DFT results

## bare tungsten(110), reaction [C5H7O2]* + Hf(MeCp)2Me(OMe) → Me* + [C5H7O2]Hf(MeCp)2(OMe)* (Hf(MeCp)2Me(OMe) = methoxo(methyl)bis(methylcyclopentadienyl)hafnium) at a full inhibitor layer of acetylacetone (enol) (bound by Hacac → C5H7O2* + ½ H2; 2.7 per nm²), 1.48 nm² supercell, gas pressure 10 Pa
transition-state theory on r2SCAN+rVV10 results
remark: not checked against measurements; an unconfirmed saddle; with estimated vibrations
log10 of the frequency factor for reaction of the adsorbed molecule in s⁻¹ at 250 °C: 9.7
base-10 logarithm of the unimolecular rate constant from the adsorbed state in s⁻¹ at 250 °C: -17.1

## amorphous SiO2 with 4.1 OH/nm², reaction O-[C6H15Si]* + MoO2Cl2 → O-MoOCl2(O[C6H15Si])* at a full inhibitor layer of butyl(dimethylamino)dimethylsilane (bound by SiMe2(nBu)(NMe2) + H* → SiC6H15* + C2H7N; 2.1 per nm²), 1.45 nm² supercell, gas pressure 10 Pa
transition-state theory on r2SCAN+rVV10 results
remark: not checked against measurements; one patch of a glass that a learned potential made; the slab has a lower form; with estimated vibrations
log10 of the frequency factor for reaction of the adsorbed molecule in s⁻¹ at 400 °C: 12.3
base-10 logarithm of the unimolecular rate constant from the adsorbed state in s⁻¹ at 400 °C: -1.2

## bare molybdenum(110), reaction Mo(NtBu)2(NMe2)2 → Mo(NtBu)2(NMe2)* + NMe2* (Mo(NtBu)2(NMe2)2 = bis(tert-butylimido)bis(dimethylamido)molybdenum) at a full inhibitor layer of aniline (bound by aniline → C6H6N* + ½ H2; 2.6 per nm²), 1.54 nm² supercell, gas pressure 10 Pa
transition-state theory on r2SCAN+rVV10 results
remark: not checked against measurements; from a constrained structure, not a true saddle; with estimated vibrations
log10 of the frequency factor for reaction of the adsorbed molecule in s⁻¹ at 250 °C: 8.5
base-10 logarithm of the unimolecular rate constant from the adsorbed state in s⁻¹ at 250 °C: -24.0

## bare ruthenium(0001), reaction Hf(NMe2)4 → Hf(NMe2)3* + NMe2* (Hf(NMe2)4 = tetrakis(dimethylamido)hafnium) at a full inhibitor layer of butanethiol (bound by BuSH → C4H9S* + ½ H2; 5.7 per nm²), 1.57 nm² supercell, gas pressure 10 Pa
transition-state theory on r2SCAN+rVV10 results
remark: not checked against measurements; a surface atom is drawn up, over an unknown barrier; from a constrained structure, not a true saddle; with estimated vibrations
log10 of the frequency factor for reaction of the adsorbed molecule in s⁻¹ at 250 °C: 8.6
base-10 logarithm of the unimolecular rate constant from the adsorbed state in s⁻¹ at 250 °C: -57.7

## bare copper(111), reaction Co(CO)3(NO) → Co(CO)3* + NO*, 0.88 nm² supercell, gas pressure 10 Pa
transition-state theory on r2SCAN+rVV10 results
remark: this method missed its lab check on sticking probabilities; a structure isn't fully relaxed; with estimated vibrations
log10 of the frequency factor for reaction of the adsorbed molecule in s⁻¹ at 250 °C: 13.7
base-10 logarithm of the unimolecular rate constant from the adsorbed state in s⁻¹ at 250 °C: 10.3

## amorphous HfO2 with 6.7 OH/nm², reaction O-[C6H11]* + HfCl4 → O-HfCl3* + [C6H11]Cl at a full inhibitor layer of 3-hexyne (bound by hexyne + H* → C6H11*; 2.5 per nm²), 1.19 nm² supercell, gas pressure 10 Pa
transition-state theory on r2SCAN+rVV10 results
remark: not checked against measurements; from a constrained structure, not a true saddle; one patch of a glass that a learned potential made; with estimated vibrations
log10 of the frequency factor for reaction of the adsorbed molecule in s⁻¹ at 250 °C: 13.1
base-10 logarithm of the unimolecular rate constant from the adsorbed state in s⁻¹ at 250 °C: -7.2

## clean TiN(100), reaction Ru(EtCp)(dmpd) → Ru(dmpd)* + EtCp* (Ru(EtCp)(dmpd) = (2,4-dimethylpentadienyl)(ethylcyclopentadienyl)ruthenium) at a full inhibitor layer of acetic acid (bound by AcOH → C2H3O2* + ½ H2; 5.6 per nm²), 1.78 nm² supercell, gas pressure 10 Pa
transition-state theory on r2SCAN+rVV10 results
remark: not checked against measurements; a surface atom is drawn up, over an unknown barrier; from a constrained structure, not a true saddle; its electronic state is in doubt; with estimated vibrations
log10 of the frequency factor for reaction of the adsorbed molecule in s⁻¹ at 250 °C: 13.9
base-10 logarithm of the unimolecular rate constant from the adsorbed state in s⁻¹ at 250 °C: -50.2

## amorphous Al2O3 with 7.2 OH per nm², reaction O-H* + MoCl5 → O-MoCl4* + HCl at a full inhibitor layer of CF3COOH (bound by CF3COOH + OH* → C2O2F3* + H2O; 3.6 per nm²), less one molecule per cell,, 1.11 nm² cell, gas at 10 Pa
transition-state theory on r2SCAN+rVV10 results
remark: not checked against measurements; one patch of a glass that a learned potential made; the slab has a lower form; with estimated vibrations
log10 of the frequency factor for reaction of the adsorbed molecule in s⁻¹ at 400 °C: 13.2

## non-crystalline Si3N4 with 4.3 surface NH2 and 4.3 surface NH per square nanometer, reaction Mo(CO)6 → MoC6O6(NH2)* (in which the surface's Si-N bond parts, with what it took from the surface in brackets) at a full inhibitor layer of butyltrihydroxysilane (bound by Si(nBu)(OH)3 + NH2* → SiC4H11O3* + NH3; 3.4 per nm²), 1.16 nm² supercell, gas pressure 10 Pa
transition-state theory on r2SCAN+rVV10 results
remark: not checked against measurements; from a constrained structure, not a true saddle; its edge-sharing tetrahedra may be unusually reactive; one patch of a glass that a learned potential made; the slab has a lower form; with estimated vibrations
log10 of the frequency factor for reaction of the adsorbed molecule in s⁻¹ at 250 °C: 12.2
base-10 logarithm of the unimolecular rate constant from the adsorbed state in s⁻¹ at 250 °C: -28.5